Calculated properties

Pb1 S2 Sr1 in R-3m, No. 166 by r²SCAN => electronic dielectric permittivity ε_el (r2SCAN meta-GGA) 6.53
CaZr4P5 in I4/m by a learned potential, at 300 K with vibrations, on a structure that the potential relaxed and DFT didn't => MLIP atomic volume at room temperature with phonon contributions 19.04 Å³/atom
RhBeB in Pmn21 by r²SCAN => volume 9.8 Å³/atom
Ge1 Pb1 Se4 Sr1 in Ama2, No. 40 by HSE06 => calculated band gap 2.22 eV
K1 Li1 Nb2 O6 in P4mm, No. 99 by r²SCAN+rVV10 => volume 12.7 Å³/atom
Li1 Ni4 Sn5 in P-6m2, No. 187 by r²SCAN => ρ(300 K) for 8 nm × 8 nm wire from r2SCAN 13.7 μΩ·cm
B2 Mg2 Pd5 Zn1 in P4/mbm, No. 127 by PBEsol => full-QHA α_V/3 at room temperature (PBEsol) 13.7 ×10⁻⁶ K⁻¹, magnitude ratio of negative to positive mode contributions to the CTE at room temperature (PBEsol) 1 %
Ba3HgTe2F4 in I-4m2 by rev-vdW-DF2 => density ρ 6.11 g cm⁻³, formation energy with respect to competing phases 1 meV atom⁻¹
As1 Rh3 Sr1 in P4mm, No. 99 by PBE => magnetic moment per atom 0.00 μ_B/atom
Lu7Ru2Te2 in Imm2 by r²SCAN+rVV10, from the Fermi surface => average plasma frequency 1.65 eV
Ti2Re in P-3m1 by PBE => formation enthalpy -0.30 eV/atom
Bi1 Cu2 In6 Tl1 in P4mm, No. 99 by r²SCAN => ω_log (r2SCAN) 6.0 meV, intrinsic London penetration depth calculated with r²SCAN 48 nm, r2SCAN superconducting coherence length in the clean limit 240 nm, superconducting gap variation over the Fermi surface (r2SCAN) 33 %, λ⟨ω²⟩ (r2SCAN) 59 meV²
Ba3Ga2Ge4O14 in P321 by r²SCAN (remark: without LO-TO splitting) => highest-frequency Γ mode without LO–TO splitting 835 cm^-1
B-Ta2O5 by HSE06 => static dielectric constant κ 31.3; vs expt.: Ta2O5 (phase not stated): static permittivity 24 (approximate value)
SrLaScO4 in Cmc21 by r²SCAN => formation enthalpy -3.56 eV/atom
Br5 Ce1 I1 Li2 in Cm, No. 8 by the Bethe-Salpeter equation (on r²SCAN's bands) => E_b^BSE (lowest singlet exciton) 1.295 eV, energy of the first bright exciton relative to the lowest singlet exciton 755 meV, total oscillator strength per unit volume of the lowest-energy bright exciton 0.14 per nm³, singlet–triplet exchange splitting of the lowest exciton 38.3 meV
ZrP2S6 in P42/m by the Bethe-Salpeter equation (on r²SCAN's bands) => E_b^BSE (lowest singlet exciton) 0.314 eV, energy of the first bright exciton relative to the lowest singlet exciton 0.000 meV, singlet–triplet exchange splitting of the lowest exciton 96.3 meV
CuSn2 in I4/mcm by r²SCAN => density ρ 8.00 g cm⁻³, cohesive energy per atom 3.32 eV/atom, density of states at the Fermi level 0.381 per eV per atom
As1 In1 Se2 Zn2 in P3m1, No. 156 by HSE06 => calculated direct band gap 1.12 eV
Ga2 Mg1 Pt1 in Fm-3m, No. 225 by r²SCAN => volume 15.7 Å³/atom
MoCrC2 in P-6m2 by r²SCAN => volume 9.3 Å³/atom
Al1 B6 Mg2 in P6/mmm, No. 191 by r²SCAN => phonon-limited resistivity at room temperature along the most conductive direction (r2SCAN) 4.43 μΩ·cm, maximum-to-minimum directional resistivity ratio from the r²SCAN functional 1.39, r2SCAN electron-phonon resistivity at 77 K in the Ziman approximation 0.09 μΩ·cm, temperature coefficient of resistivity (TCR) due to electron-phonon scattering at room temperature, calculated with r2SCAN 0.646 % per K, Drude mean free time of electrons at room temperature from the r2SCAN functional 24.2 fs, r2SCAN plasma frequency 6.43 eV
alpha-TiCr2 by r²SCAN => formation enthalpy 0.08 eV/atom
Ba1 Ge1 K1 P2 in Fmmm, No. 69 by mBJ => calculated mBJ band gap 0.98 eV